Calculated properties

Crystal, Space group, Case, Method, Remark, Formation energy [eV per atom], measured
MnNiSi4, P4/mmm, -, SCAN, doubtful: it includes the strain energy of another functional's geometry, -0.22, -
MgGeAl2In2Te8, Cm, -, PBEsol, -, -0.29, -
PdTe, F-43m, -, MS2, -, -0.12, "PdTe (kotulskite, P63/mmc): formation enthalpy -37.7 kJ/mol (298.15 K)"
In3CuAl3Ge2, P-62m, -, HSE06, -, 0.08, -
HgGeS, Pmn21, -, PBEsol, -, -0.15, -
ordered Mg0.875Cd0.125O, R-3m, -, PBEsol, -, -2.58, -
Cu5Zn4Sn, P4/mmm, -, r2SCAN+SOC, doubtful: it includes the strain energy of another functional's geometry, 0.00, -
LaIrIn2, Cmcm, -, optB88-vdW, doubtful: it includes the strain energy of another functional's geometry, -0.47, -
Sr2AuIn, Amm2, -, PBEsol, -, -0.53, -
NiAu2CuSn4, C2/m, -, SevenNet-l3i5 (machine-learned potential), -, -0.17, -
Ti3CrN2, Imma, -, PBEsol, -, -1.24, -
Co4Ag3, R-3m, -, PBEsol, -, 0.28, -
Ti5Co4Al, P4/mmm, -, PET-OMat-S (machine-learned potential), -, -0.38, -
Sr2Cd2As3, C2/m, -, SevenNet-l3i5 (machine-learned potential), -, -0.77, -
CoNi2Ga, P4/mmm, -, HSE06, doubtful: it includes the strain energy of another functional's geometry, -0.27, -
Ti3Ni2Cu, P-3m1, -, BLYP, doubtful: it includes the strain energy of another functional's geometry, -0.27, -
BiTeF, P3m1, -, r2SCAN+D3(BJ), -, -1.24, -
PtNi2In, I-4m2, -, r2SCAN+rVV10, doubtful: it includes the strain energy of another functional's geometry, -0.21, -
K5AuAs2, R-3m, -, r2SCAN, -, -0.57, -
Tl6OSe2, P-3m1, -, PBEsol, -, -0.38, -
TiWCN, R3m, -, LAK, doubtful: it includes the strain energy of another functional's geometry, -0.69, -
PbSrSbBr, R3m, -, RPA@r2SCAN, -, -1.22, -
SnGe2Br6, C2/m, -, rev-vdW-DF2, -, -0.87, -
Ni3AgCuIn3, Pmm2, -, PBEsol, -, 0.04, -
Ba2Zn2In, C2/c, -, r2SCAN, -, -0.33, -
W7Ni, Im-3m, -, PET-OMat-S (machine-learned potential), -, 0.12, -
RhPt5Ni4, P4/mmm, -, PBEsol, -, -0.07, -
W2IrRh3Al2, Cmcm, -, r2SCAN, -, -0.66, -
Sr4Hf4O11, Amm2, -, MACE-MPA-0 (machine-learned potential), -, -3.37, -
AgAuCu3In, P-3m1, P-3m1 order with 0% unlike pairs, OFR2, doubtful: it includes the strain energy of another functional's geometry, 0.02, -
PbZnS2, I-42d, -, r2SCAN, -, -0.67, -
Mn2Ir2Co2GaSi, P-4m2, -, LDA, -, -0.30, -